Calculated properties

* a-HfSiO4, reaction Hf-O + NH3 → Hf-NH2 + H-O of one molecule with one Hf-O bond, at one 1.97 Å bond picked for a low transition state and for a low product, with the attacked Hf bonded to 6 O, and the leaving O to 2 Hf at an angle of 107° to the bond, at the transition state: r2SCAN+rVV10 (remark: a learned potential made the glass; other bonds change too; the attacked bond doesn't fully break) atoms-in-molecules (AIM) charge on the Hf undergoing attack 2.65 e, net Bader charge on the departing O -1.28 e, partial charge (Bader) on the molecule's N -1.41 e, partial charge (Bader) on the transferred H 0.59 e